DFT results

crystal & case & method & remark & lower limit of log10 of the uptake rate on Mo(110) over that on bare Al2O3 (550 °C) & upper limit of log10 of the uptake rate on Mo(110) over that on bare Al2O3 (550 °C) \\
\hline
bare Mo(110) versus bare amorphous Al2O3 & initial uptake of MoCl5 after the inhibitor aniline (100 Pa; a layer with a one-molecule gap in each cell wherever it stays), p$_{precursor}$ = 10 Pa & transition-state theory on rev-vdW-DF2//r2SCAN+rVV10 (no better than guessing on published processes) & this method missed its lab check on sticking probabilities; first steps on ideal surfaces, not a film's selectivity; one patch of a glass that a learned potential made; the limits are for a further step that takes 1 s or no time; this approach missed its lab check on selectivity; uptake on Mo(110) may be too high; uptake on bare Al2O3 may be too high & 0.0 & 1.1 \\